formula; system; functional; remark; internuclear distance r between the attacked silicon and the leaving carbon [angstrom]; Si–H attack distance (target atom to the attacking atom of the molecule) [angstrom]; interatomic distance between the reacting molecule's attacking H and the migrating H [angstrom]; distance between the leaving C and the transferred H [angstrom]
hydrogenated amorphous silicon carbonitride (SiCN:H) with 21% H (modelled as Si46N32C26H28); reaction Si-C + H2 → Si-H + H-C of one molecule with one Si-C bond, at one 2.03 Å bond picked for a low transition state, with the attacked Si bonded to 2 N and 2 C, and the leaving C to 4 Si at angles of 112°, 121° and 131° to the bond, with the molecule beside it, before it reacts; r²SCAN+rVV10; the glass is a bond-switching model; 2.03; 3.35; 0.75; 2.79